Computed values

Calculations on AlSiTaOx glass (Al:Si:Ta = 50:29:21) with r²SCAN (remark: a learned potential made the glass) yield a formation energy per atom of -3.003 eV/atom.
With r2SCAN+rVV10, we obtain for Ga–Te–Se glass (14 at.% Ga, 22 at.% Te and 64 at.% Se) (remark: a learned potential made the glass) a phonon heat capacity C_v(500 K) in the harmonic approximation of 0.278 J g⁻¹ K⁻¹ and a phonon heat capacity C_v(600 K) in the harmonic approximation of 0.279 J g⁻¹ K⁻¹.